Simulation summary

compound; system; method; remark; film-to-electrode N transfer energy ΔE [eV]
a shorted capacitor of wurtzite Al0.67Sc0.33N (0001) between Rh(111) electrodes; 8 cation planes thick, ordered alloy with zigzag chains of the rarer cation, fcc Rh strained to fit the film, abrupt single-domain model, polarized from bottom to top, with one N moved from the film's outermost layer into the electrode at the top interface, one per 83 Å², neutral cell; PBEsol on r2SCAN+rVV10 geometries; not checked against measurements; 2.26